Computed values

At the r²SCAN+D3(BJ) level, ZrTe₂ (zirconium ditelluride) [R3̄m] (-2.4% strain applied along the [112̄0] axis) shows an electronic density of states near the Fermi level (within about 0.2 eV) of 0.238 states/eV per atom, a Fermi velocity averaged over the Fermi surface of 4.682 10⁵ m/s, an E_strained − E_unstrained of 3.966 meV atom⁻¹ and a uniaxial stress (tension positive) of -1.558 GPa.

According to MACE-MPA-0 (machine-learned potential), D022 niobium trialuminide (-1.6% equibiaxial strain in (110)) has an E_strained − E_unstrained of 10.85 meV atom⁻¹ and an average in-plane stress (tensile positive) of -7.313 GPa.

According to HSE06, SnGe₈Pb₃ [Pmm2] has an electronic density of states near the Fermi level (within about 0.4 eV) of 0.114 states/eV per atom.

According to SevenNet-l3i5 (machine-learned potential), Mo₂Al₃ [C2/m] (remark: doubtful: it relaxed to a cell whose proportions differ from the given one's by over 8%) has a mean atomic volume of 16 A^3/atom.

At the PBEsol level, Y₃Ru₂Ni [P4/mmm] shows a room-temperature resistivity of 7 μΩ-cm.

At the MS1 level, Pb₂Hg₂SeTe₃ [R3̄m] (remark: doubtful) shows an electronic density of states near the Fermi level (within about 0.2 eV) of 0.257 states/eV per atom.

According to PBEsol, Hf₄MoPd [P4/mmm] has a formation energy from the elements of -0.2 eV/atom.

At the HSE06 level, LiIn₂SbTe₂ [I4̄m2] (-1.5% equibiaxial strain in (110)) shows a mean atomic volume of 33 A^3/atom.